DFT results

Formula  Symmetry  Method  Bulk resistivity times mean free path along the axis where the product is largest [×10⁻¹⁶ Ω m²]
GaAg2Pd3  Cmmm, orthorhombic  DFT (r2SCAN)  19.1